Calculated properties

gas-phase reaction SiClF3 → SiF3 + Cl | r²SCAN-D4//PBE0-D3(BJ) | enthalpy of reaction at 298 K: 480.1 kJ/mol
a-InGaZnO₄ at a low density of 4.75 g/cm³, Ga atom (bonded to 4 O; 2.46 Å from the defect) at interstitial H (charge +1; as a hydroxyl; nearest metals Zn at 2.4 Å, Ga at 2.5 Å, Zn at 2.7 Å, Zn at 3.3 Å and Zn at 3.3 Å) | HSE06 on r²SCAN geometries (remark: such values missed their lab check; a learned potential made the glass; includes a lasting rearrangement of the glass) | quadrupole interaction constant C_Q of the ⁷¹Ga nucleus: 21.3 MHz
gaseous Sb(OEt), name: ethoxoantimony | ωB97X-D3(BJ) | zero-point energy: 1.904 eV
titanium diboride in #191, γ-line for a rigid shift of 1/3[112̄0] on the (0001) plane, slip between atomic layers separated by 1.61 Å | r2SCAN | modulus of the Burgers vector for this slip: 3.025 Å
ditantalum nitride in #164, Ti randomly substituted for Ta, c = 3.0/100 per lattice site, or 5% relative to Ta sites only, static ions, directional average | r²SCAN + Kubo-Greenwood on PBEsol geometries (remark: not checked against measurements; the extrapolation to zero broadening is over 20% unsure; may be somewhat high, as the method gives the perfect crystal a resistivity too) | residual electrical resistivity: 3.9 μΩ cm | ρ_res/c (c = defect concentration): 1.3 μΩ cm per % of sites
aqueous conversion of [Cu(H2O)4]⁺ (tetrahedral, singlet) to [Cu(H2O)3]⁺ (T-shaped, singlet), atom balance closed with H2O(liq) | LC-ωPBE-D3(BJ)/SMD//B3LYP-D4 with no outer waters (remark: not checked against measurements) | ΔG° at 25 °C: -6.5 kJ/mol
Si-Si scission by H2O(l) (Si model cluster: Si(SiH₃)(OH)₂-SiH₃), direct mechanism in pure water, no adduct, 3 extra explicit H2O | PBE0-D3(BJ)/SMD//B3LYP-D4 (remark: this method missed its lab check) | ΔG of the reactant complex vs. separated reactants (25 °C): 5.7 kJ/mol | free energy of the first transition state (Si–O bond formation, Si–Si bond breaking and hydrogen transfer) with respect to the isolated reactants at 25 °C: 82.9 kJ/mol | G(intermediate) − G(separated reactants) at 25 °C (bond broken, new group on the center): 70.3 kJ/mol | free energy of the hydrogen-transfer transition state TS2 with respect to the isolated reactants at 25 °C: 67.0 kJ/mol | G_rel of the product complex (25 °C, reference: infinitely separated reactants): -80.8 kJ/mol
insertion reaction RhCl(PF₃)₂ + SiH₂ → Rh(SiH₂Cl)(PF₃)₂ in the gas phase | CCSD(T)//ωB97X-D3(BJ) (remark: the same calculation in ωB97M-V missed its lab check on activation energies; its basis overbinds saddles with such heavy atoms, so the barrier is probably too low) | ΔH‡ (298 K, singlet path, vs. separated reactants): -194.9 kJ/mol